- HfZr2Zn [P4/mmm]: r²SCAN Fermi-level density of states g(EF) in the presence of SOC 1.02 per eV per atom, binding energy per atom relative to free atoms (SOC included) 4.81 eV atom⁻¹
- orthorhombic Ru₅Sc₆Sn [Immm]: r²SCAN Fermi-level density of states g(EF) in the presence of SOC 0.31 per eV per atom
- rhombohedral CdO₆RuTl₂ [R3]: r²SCAN Fermi-level density of states g(EF) in the presence of SOC 0.09 per eV per atom
- La3PdSn3 [C2/m]: r²SCAN Fermi-level density of states g(EF) in the presence of SOC 0.61 per eV per atom
- orthorhombic Ir₂Y₃Zn₉ [Immm]: r²SCAN Fermi-level density of states g(EF) in the presence of SOC 0.57 per eV per atom, binding energy per atom relative to free atoms (SOC included) 3.20 eV atom⁻¹
- CuAu6Zn [P4/mmm]: r²SCAN Fermi-level density of states g(EF) in the presence of SOC 0.30 per eV per atom
- CsCl-type TbTl: r²SCAN Fermi-level density of states g(EF) in the presence of SOC 0.67 per eV per atom
- rhombohedral Ag₂AlAu₄Y [R3̄m]: r²SCAN Fermi-level density of states g(EF) in the presence of SOC 0.27 per eV per atom
- VNiAu [I4mm]: r²SCAN Fermi-level density of states g(EF) in the presence of SOC 0.45 per eV per atom
- cubic IrNiV₆ [Pm3̄]: r²SCAN Fermi-level density of states g(EF) in the presence of SOC 0.94 per eV per atom, binding energy per atom relative to free atoms (SOC included) 5.20 eV atom⁻¹
- orthorhombic Ir₂MoTi₃ [Cmmm]: r²SCAN Fermi-level density of states g(EF) in the presence of SOC 0.36 per eV per atom
- monoclinic RbSbTl [C2/m]: r²SCAN+rVV10 Fermi-level density of states g(EF) in the presence of SOC 0.18 per eV per atom
- tetragonal Sb₅Ti₁₀Zn [I422]: r²SCAN Fermi-level density of states g(EF) in the presence of SOC 0.82 per eV per atom
- tetragonal Pd₂PtSc [P4/mmm]: r²SCAN Fermi-level density of states g(EF) in the presence of SOC 0.62 per eV per atom
- tetragonal Sc₄Se₃Sn [I4/mmm]: r²SCAN Fermi-level density of states g(EF) in the presence of SOC 0.44 per eV per atom
- tetragonal LaPdSn₃ [I4mm]: r²SCAN Fermi-level density of states g(EF) in the presence of SOC 0.25 per eV per atom